[HSE06 on r2SCAN geometries] a-InGaZnO4 at a low density of 5.24 g/cm³, Ga atom (bonded to 4 O; 3.24 Å from the defect) at interstitial H (charge -1; as a hydroxyl; nearest metals Zn at 2.4 Å, In at 2.6 Å, In at 3.0 Å, Ga at 3.2 Å and Ga at 3.2 Å) (remark: such values missed their lab check; a learned potential made the glass; metals trap two of the electrons, and in HSE06 such forms are almost never as stable as charge +1; includes a lasting rearrangement of the glass): nuclear quadrupole coupling constant C_Q of ⁷¹Ga = 15.4 MHz
[DFT-LDA] wurtzite AlN with 16.7% Gd on the cation sublattice, film orientation (0001), -3% biaxial strain, Al40Gd8N48 simulation cell, one quasi-random structure (remark: not checked against measurements): static dielectric constant perpendicular to c at fixed strain = 9.63, ε33^S (static) = 11.18
[GGA-PBEsol] tetragonal (P42/nmc) phase of Hf0.5Zr0.5O2 doped with Co on 9.38% of cation sites, with 4.69% of the O sites vacant for charge compensation, cell and ions relaxed to zero stress, single Zr15Hf14Co3O61 SQS cell (remark: not checked against measurements; the tetragonal cell is distorted, and is tetragonal only on average; the gap is narrow, which makes responses unsure): ε∞ (mean) = 5.40
[r²SCAN] ordered Ge0.25Si0.75 (P-4m2), Al_Ge, atomically ordered alloy (remark: may be far off, from a poor partition): Bader charge on Al for defect charge state q = -1 = 1.99 e
[HSE06 on r2SCAN geometries] a-InGaZnO (In:Ga:Zn = 10:1:1), In atom (neighbours O at 2.10, 2.10, 2.12, 2.18 and 2.25 Å; H at 2.44 Å; nearest metal Ga at 3.25 Å; 2.44 Å from the defect) at interstitial H (charge 0; as H on metal; nearest metals Zn at 1.8 Å, In at 2.4 Å, Ga at 2.7 Å, In at 3.0 Å and Ga at 3.1 Å) (remark: a learned potential made the glass; this method's Ga and In couplings were 30 to 70% too small in two measured radicals; the isotropic part lacks core polarization; this form is never the stable one in HSE06): ¹¹⁵In hyperfine tensor average (Axx + Ayy + Azz)/3 = -116 MHz, principal value of A(¹¹⁵In) with the smallest magnitude = -111 MHz, intermediate-magnitude principal value of the ¹¹⁵In hyperfine tensor = -116 MHz, ¹¹⁵In A-tensor principal value (largest by absolute value) = -121 MHz
[HSE06 on r2SCAN geometries] a-Ga-Zn-O (cation ratio Ga:Zn = 1:1), Zn atom (bonded to 4 O; 2.59 Å from the defect) at interstitial H (charge -1; as a hydroxyl; nearest metals Ga at 2.5 Å, Ga at 2.5 Å, Zn at 2.5 Å, Zn at 2.6 Å and Zn at 2.8 Å) (remark: such values missed their lab check; a learned potential made the glass; metals trap two of the electrons, and in HSE06 such forms are almost never as stable as charge +1): C_Q(⁶⁷Zn) = 24.8 MHz
[r2SCAN+rVV10] hydroxylated m-HfO2(-111) with terminal and bridging OH coverages of 2.3 and 2.3 nm⁻², Si atom (bonded to 3 H, and to O of the surface) of intact adsorbed SiH4, adsorbed at an areal density of 0.76/nm²: Si-H bond length (min) = 1.47 angstrom, longest Si–H bond = 1.61 angstrom, adsorbate–surface Si–O bond length = 1.71 angstrom, height above the topmost non-hydrogen atom of the adsorbate-free surface = 0.5 angstrom
[ωB97M-V//r2SCAN+rVV10] In(EtCp) adsorbed on hydroxylated α-Al2O3(0001), with 15.3 bridging OH per nm², intact molecule, surface coverage 0.73 nm^-2 (remark: not checked against measurements): adsorbate binding energy Eb (more negative = stronger binding) = -0.78 eV
[harmonic transition-state theory on optB88-vdW//rev-vdW-DF2] splitting of adsorbed CH3CH2C into adsorbed CH3CHC and one hydrogen adatom on the silicon-terminated (210) face of TiSi (axis lengths b < c < a) (remark: the same calculation in rev-vdW-DF2 missed its lab check on barriers): lg(k_fwd/s⁻¹) at 200 °C = 8.2, lg(k_fwd/s⁻¹) at 300 °C = 9.1, lg(k_fwd/s⁻¹) at 400 °C = 9.7, base-10 logarithm of the per-site reverse rate constant in s⁻¹ at 300 °C and unit coverages = 10.0
[RPBE ΔSCF on r2SCAN+rVV10 geometries] bare NiAl(110) surface, Si atom (bonded to 4 O, and to Ni of the surface) of intact adsorbed Si(OEt)4, adsorbed at an areal density of 1.08/nm² (remark: its lab check passed, but had no case like this; partly dissociated, with a bond stretched by over 18%): Si 2p3/2 binding energy (referenced to the Fermi level, calibrated to one measured line) = 101.65 eV
[r²SCAN] a-InGaZnO (In:Ga:Zn = 2:2:1), O atom (bonded to 1 Ga and 2 Zn; 2.78 Å from the defect) at interstitial H (charge +1; as a hydroxyl; nearest metals Zn at 2.4 Å, In at 2.6 Å, In at 2.7 Å, Zn at 2.8 Å and Ga at 2.9 Å) (remark: not checked against measurements; a learned potential made the glass; without the cell's charged background, about 0.2 eV higher per unit of positive charge; with the core hole its sign may differ): O 1s binding energy shift in the initial-state approximation, relative to the O mean in the pristine film = -0.17 eV, defect-induced initial-state shift in the O 1s binding energy of the same atom = 0.04 eV
[r2SCAN ΔSCF on r2SCAN+rVV10 geometries] silicon (100) surface (2×1) whose dimers each carry one hydrogen atom and one NH2 group, with all the groups on the same side of the row, C atom (bonded to H, 2 C and Mg; one of 7 alike) of intact adsorbed MgCp2, adsorbed at an areal density of 0.85/nm² (remark: not checked against measurements; partly dissociated, with a bond stretched by over 18%): shift in carbon 1s binding energy from that of carbon bonded to H, 2 C and Mg in gaseous bis(cyclopentadienyl)magnesium = -2.35 eV, initial-state part of the C 1s shift (relative to C bonded to H, 2 C and Mg in gaseous MgCp2) = -1.12 eV, final-state (screening) part of the C 1s shift (relative to C bonded to H, 2 C and Mg in gaseous MgCp2) = -1.23 eV
[r2SCAN+rVV10] initially bare NiSi(010), in the setting Pnma, whose b is the shortest axis, after adsorbing 14.2 F per nm², 1.13 nm² cell (remark: a rebuilt layer, which a real surface needn't reach; from a provisional projection; the starting surface has a lower form): ICOHP_avg of unbroken back bonds to Ni and Si (pre-modification, surface Si that bonds to 1 added F) = -2.22 eV, mean ICOHP of the retained back-bonds between surface Si bound to 1 newly introduced F and its Ni and Si neighbours, following modification = -2.42 eV
[r2SCAN-D4//ωB97X-D3(BJ)] formation of the Nb(NH2)⁺/O⁻ ion pair in electron collisions with free NbO(NH2) molecules (remark: not checked against measurements): thermochemical onset at 0 K = 12.58 eV
[ωB97M-V//r2SCAN+rVV10] acetic acid adsorbed on hydroxylated bixbyite In2O3(111), with 3.4 bridging OH per nm², intact molecule, surface coverage 0.56 nm^-2 (remark: not checked against measurements; at best metastable, as a reacted form is lower in r2SCAN+rVV10): adsorbate binding energy Eb (more negative = stronger binding) = -1.15 eV
[PBE0-D3(BJ)//ωB97X-D3(BJ)] gaseous BF3, name: boron trifluoride (remark: not checked against measurements; the ion is at best metastable): electron affinity (adiabatic) = -0.44 eV, VDE (anion) = 1.08 eV